{"compound": "GaAl₂As₃", "space_group": "P3m1", "system": "+3.6% biaxial strain in the (0001) plane", "method": "r²SCAN", "remark": "doubtful: two programs disagree under PBEsol", "E_strain [meV atom⁻¹]": 29.42}
{"compound": "N", "space_group": "P-1", "system": "-0.75% uniaxial strain along [010]", "method": "rev-vdW-DF2", "E_strain [meV atom⁻¹]": 0.088, "uniaxial stress (+ tensile, − compressive) [GPa]": -0.027}
{"compound": "GeSb₂Te₄", "system": "ultrathin sheet, -2% uniaxial strain along a shortest lattice vector", "method": "MACE-MPA-0 (machine-learned potential)", "E_strain [meV atom⁻¹]": 1.674, "σ2D (uniaxial, tensile positive) [N/m]": -1.188}
{"compound": "Co₅CuTi₆", "space_group": "Cmmm", "system": "-1% biaxial strain in the (100) plane", "method": "r²SCAN", "remark": "doubtful", "E_strain [meV atom⁻¹]": 2.519, "mean in-plane normal stress in the tension-positive convention [GPa]": -3.022}
{"compound": "SrGaSiH", "space_group": "P3m1", "system": "+2.4% biaxial strain in the (10-10) plane, other dimensions held", "method": "MS2", "E_strain [meV atom⁻¹]": 7.912, "mean in-plane normal stress in the tension-positive convention [GPa]": 2.862}
{"compound": "Y₂AuPd₃", "space_group": "P4mm", "system": "+1.5% uniaxial strain along [100]", "method": "PET-OMat-S (machine-learned potential)", "E_strain [meV atom⁻¹]": 0.521, "uniaxial stress (+ tensile, − compressive) [GPa]": 0.569}
{"compound": "Ga₃AlBSb₅", "space_group": "R3m", "system": "+3% biaxial strain in the (0001) plane, other dimensions held", "method": "PET-OMat-S (machine-learned potential)", "E_strain [meV atom⁻¹]": 17.47, "mean in-plane normal stress in the tension-positive convention [GPa]": 3.175}
{"compound": "Nb₆MnMg", "space_group": "Pm3̄", "system": "-1.6% uniaxial strain along [111]", "method": "PBEsol", "E_strain [meV atom⁻¹]": 1.335, "uniaxial stress (+ tensile, − compressive) [GPa]": -1.596}